First-principles data

## LaCu$_6$Al$_6$ (space group Immm)
r2SCAN meta-GGA results
bare Drude plasma energy: 5.33 eV
minimum unscreened ħω_p over polarizations: 4.74 eV
energy of the lowest-lying plasmon: 14.82 eV
solar-weighted absorptance of an optically thick sample: 36 %
daylight transmission at 10 nm thickness: 17 %
hyperbolic window width: 0.00 eV

## ZrTiCoIr (space group F-43m)
r2SCAN meta-GGA results
bare Drude plasma energy: 3.83 eV
energy of the lowest-lying plasmon: 14.94 eV
solar-weighted absorptance of an optically thick sample: 48 %
daylight transmission at 10 nm thickness: 24 %
average interband dielectric loss factor ε″ over the 800–2500 nm band: 30

## Hf2TiZn (space group P4/mmm)
r2SCAN meta-GGA results
bare Drude plasma energy: 3.15 eV
minimum unscreened ħω_p over polarizations: 3.00 eV
energy of the lowest-lying plasmon: 16.01 eV
solar-weighted absorptance of an optically thick sample: 46 %
daylight transmission at 10 nm thickness: 25 %
hyperbolic window width: 0.00 eV

## A15 Nb$_3$Bi
r2SCAN meta-GGA results
bare Drude plasma energy: 2.21 eV
energy of the lowest-lying plasmon: 19.89 eV
solar-weighted absorptance of an optically thick sample: 40 %
daylight transmission at 10 nm thickness: 14 %
average interband dielectric loss factor ε″ over the 800–2500 nm band: 48

## Ca$_2$Cu$_2$In (space group C2/c)
r2SCAN meta-GGA results
bare Drude plasma energy: 3.82 eV
minimum unscreened ħω_p over polarizations: 3.33 eV
energy of the lowest-lying plasmon: 11.20 eV
localised surface plasmon Q factor (−ε$_1$/ε$_2$) for 633 nm light: 0.94
solar-weighted absorptance of an optically thick sample: 31 %
daylight transmission at 10 nm thickness: 37 %

## Mg$_4$Cu$_3$Ag (space group P4/mmm)
r2SCAN meta-GGA results
bare Drude plasma energy: 8.43 eV
minimum unscreened ħω_p over polarizations: 8.35 eV
energy of the lowest-lying plasmon: 11.24 eV
localised surface plasmon Q factor (−ε$_1$/ε$_2$) for 633 nm light: 0.78
solar-weighted absorptance of an optically thick sample: 18 %
daylight transmission at 10 nm thickness: 21 %

## La$_2$GaGe$_3$ (space group Fmmm)
r2SCAN meta-GGA results
bare Drude plasma energy: 3.82 eV
minimum unscreened ħω_p over polarizations: 3.33 eV
energy of the lowest-lying plasmon: 13.45 eV
localised surface plasmon Q factor (−ε$_1$/ε$_2$) for 633 nm light: 0.40
solar-weighted absorptance of an optically thick sample: 40 %
daylight transmission at 10 nm thickness: 29 %

## Y$_2$Zn$_2$Al (space group Immm)
r2SCAN meta-GGA results
bare Drude plasma energy: 4.06 eV
minimum unscreened ħω_p over polarizations: 2.87 eV
energy of the lowest-lying plasmon: 13.22 eV
localised surface plasmon Q factor (−ε$_1$/ε$_2$) for 633 nm light: 0.51
solar-weighted absorptance of an optically thick sample: 39 %
daylight transmission at 10 nm thickness: 34 %

## YAgIn$_2$ (space group I4/mmm)
r2SCAN meta-GGA results
bare Drude plasma energy: 4.66 eV
minimum unscreened ħω_p over polarizations: 3.60 eV
energy of the lowest-lying plasmon: 11.87 eV
localised surface plasmon Q factor (−ε$_1$/ε$_2$) for 633 nm light: 0.29
solar-weighted absorptance of an optically thick sample: 34 %
daylight transmission at 10 nm thickness: 21 %

## Y$_5$ZrSb$_6$ (space group C2/m)
r²SCAN+rVV10 results
bare Drude plasma energy: 3.02 eV
minimum unscreened ħω_p over polarizations: 2.90 eV
energy of the lowest-lying plasmon: 15.29 eV
solar-weighted absorptance of an optically thick sample: 59 %
daylight transmission at 10 nm thickness: 32 %
hyperbolic window width: 0.00 eV

## Cu$_8$Al$_2$Ge (space group C2/m)
r2SCAN meta-GGA results
bare Drude plasma energy: 7.23 eV
minimum unscreened ħω_p over polarizations: 6.92 eV
energy of the lowest-lying plasmon: 17.18 eV
localised surface plasmon Q factor (−ε$_1$/ε$_2$) for 633 nm light: 0.91
solar-weighted absorptance of an optically thick sample: 25 %
daylight transmission at 10 nm thickness: 31 %

## LaNi$_2$Au$_3$ (space group Imm2)
r2SCAN meta-GGA results
bare Drude plasma energy: 2.08 eV
minimum unscreened ħω_p over polarizations: 1.88 eV
energy of the lowest-lying plasmon: 10.55 eV
localised surface plasmon Q factor (−ε$_1$/ε$_2$) for 633 nm light: 0.15
solar-weighted absorptance of an optically thick sample: 42 %
daylight transmission at 10 nm thickness: 27 %

## SrTa$_2$Ir$_2$ (space group I4/mmm)
r2SCAN meta-GGA results
bare Drude plasma energy: 3.87 eV
minimum unscreened ħω_p over polarizations: 2.84 eV
energy of the lowest-lying plasmon: 14.64 eV
solar-weighted absorptance of an optically thick sample: 51 %
daylight transmission at 10 nm thickness: 33 %
hyperbolic window width: 0.00 eV

## La2MgAu3Ge4 (space group P-4m2)
r2SCAN meta-GGA results
bare Drude plasma energy: 3.71 eV
minimum unscreened ħω_p over polarizations: 2.48 eV
energy of the lowest-lying plasmon: 13.65 eV
solar-weighted absorptance of an optically thick sample: 44 %
daylight transmission at 10 nm thickness: 22 %
hyperbolic window width: 0.00 eV

## DyH$_2$ (space group Fm$\bar{3}$m)
r2SCAN meta-GGA results
bare Drude plasma energy: 4.84 eV
energy of the lowest-lying plasmon: 1.72 eV
interband threshold energy E$_{ib}$: 2.16 eV
width of the transparency window above the plasmon: 0.44 eV
solar-weighted absorptance of an optically thick sample: 48 %
daylight transmission at 10 nm thickness: 76 %

## 1T-CrSe$_2$
r²SCAN+rVV10 results
bare Drude plasma energy: 3.98 eV
minimum unscreened ħω_p over polarizations: 3.27 eV
energy of the lowest-lying plasmon: 20.71 eV
solar-weighted absorptance of an optically thick sample: 56 %
daylight transmission at 10 nm thickness: 46 %
hyperbolic window width: 0.00 eV